{"compound": "SiSe(011)", "space_group": "Cmc2₁", "method": "r2SCAN+D4", "remark": "may be polar", "surface energy γ [J/m2]": 0.23}
{"compound": "K2CuCdSiAs3", "space_group": "Pm", "system": "(11-1) surface", "method": "r2SCAN+rVV10", "surface energy γ [J/m2]": 0.41}
{"compound": "Sc₃AsSe₂(101̄)", "space_group": "C2/c", "method": "DFT (r2SCAN)", "surface energy γ [J/m2]": 0.60}
{"compound": "Ni₂₈Nb₄Ta₅(101̄)", "space_group": "C2/m", "system": "non-spin-polarized", "method": "DFT (r2SCAN)", "surface energy γ [J/m2]": 2.85}
{"compound": "Pt₄NiS₅(105)", "space_group": "P4₂/mmc", "system": "non-spin-polarized", "method": "DFT (r2SCAN)", "surface energy γ [J/m2]": 0.86}
{"compound": "In₄Ge₄O₁₃F(211)", "space_group": "F4̄3m", "method": "r2SCAN+rVV10", "surface energy γ [J/m2]": 1.14}
{"compound": "Al₄Fe₈MnTa₃(100)", "space_group": "Pm3̄m", "method": "DFT (r2SCAN)", "surface energy γ [J/m2]": 2.50}
{"compound": "WAlB", "space_group": "Cmcm", "system": "(150) surface", "method": "DFT-PBEsol", "surface energy γ [J/m2]": 2.31}
{"compound": "inverse trirutile WCr₂O₆(110)", "system": "differently terminated", "method": "r2SCAN+U", "surface energy γ [J/m2]": 1.34}
{"compound": "CoNi4", "space_group": "I4/m", "system": "(001) surface", "method": "DFT (r2SCAN)", "surface energy γ [J/m2]": 2.52}
{"compound": "TaTi₂(001)", "space_group": "I4/mmm", "method": "DFT (LDA)", "surface energy γ [J/m2]": 1.78}
{"compound": "GdBiFe2O6", "space_group": "R3", "system": "(01-12) surface", "method": "DFT (r2SCAN)", "surface energy γ [J/m2]": 0.93}
{"compound": "Co₂ScSi₂(104)", "space_group": "I4/mmm", "system": "non-spin-polarized", "method": "DFT-PBEsol", "surface energy γ [J/m2]": 2.17}
{"compound": "Y₃Sb₅O₁₂(111)", "space_group": "I4̄3m", "method": "DFT (r2SCAN)", "surface energy γ [J/m2]": 0.89}
{"compound": "ScFeMgO₄(101̄4)", "space_group": "R3m", "method": "r2SCAN+U", "surface energy γ [J/m2]": 1.47}
{"compound": "Be₂GeO₄(010)", "space_group": "Pnma", "method": "DFT (r2SCAN)", "surface energy γ [J/m2]": 1.00}
{"compound": "Ba₂HgB₂O₆(102)", "space_group": "Pbca", "method": "DFT (r2SCAN)", "remark": "may be polar", "surface energy γ [J/m2]": 0.53}
{"compound": "CsCl-type PdCa(110)", "space_group": "Pm3̄m", "method": "DFT (r2SCAN)", "surface energy γ [J/m2]": 0.78}
{"compound": "BaHfS3", "space_group": "P63/mmc", "system": "(10-11) surface", "method": "DFT (r2SCAN)", "surface energy γ [J/m2]": 0.62}
{"compound": "Ga₂Hg₃Ag₂S₂Cl₆(011)", "space_group": "P1̄", "method": "DFT (r2SCAN)", "surface energy γ [J/m2]": 0.08}
{"compound": "Zn₃CdTe₄(310)", "space_group": "P4̄3m", "method": "DFT (r2SCAN)", "remark": "perhaps lowered by a distortion", "surface energy γ [J/m2]": 0.39}
{"compound": "Be₃CoV₃B₂(202̄1)", "space_group": "P6̄2m", "system": "non-spin-polarized", "method": "DFT (r2SCAN)", "surface energy γ [J/m2]": 3.17}
{"compound": "Ga₅ZnTa₂(001)", "space_group": "P4̄m2", "method": "DFT (r2SCAN)", "surface energy γ [J/m2]": 1.53}
{"compound": "SrMg2Pd2", "space_group": "I4/mmm", "system": "(102) surface", "method": "DFT (r2SCAN)", "surface energy γ [J/m2]": 0.93}
{"compound": "KBaIn2Nb4O12", "space_group": "R-3m", "system": "(01-15) surface", "method": "DFT (r2SCAN)", "surface energy γ [J/m2]": 0.84}
{"compound": "MgLu₂O₄(310)", "space_group": "Fd3̄m", "method": "DFT (r2SCAN)", "surface energy γ [J/m2]": 1.40}
{"compound": "Zn₄P₆N₁₂S(211)", "space_group": "I4̄3m", "method": "DFT (r2SCAN)", "remark": "may be polar", "surface energy γ [J/m2]": 2.14}
{"compound": "VW3", "space_group": "Pm-3n", "system": "(110) surface", "method": "DFT (r2SCAN)", "surface energy γ [J/m2]": 3.52}
{"compound": "TiPtO₄(100)", "space_group": "Cmmm", "method": "r2SCAN+U", "surface energy γ [J/m2]": 1.28}
{"compound": "WMo2Sb4AsTe2", "space_group": "I4/mmm", "system": "(100) surface", "method": "r2SCAN+rVV10", "remark": "may be polar", "surface energy γ [J/m2]": 1.34}
{"compound": "PdCu6Zn", "space_group": "Fm-3m", "system": "(111) surface", "method": "DFT (r2SCAN)", "surface energy γ [J/m2]": 1.46}
{"compound": "HfTi4Mo3", "space_group": "R-3m", "system": "(10-14) surface", "method": "DFT (r2SCAN)", "surface energy γ [J/m2]": 2.34}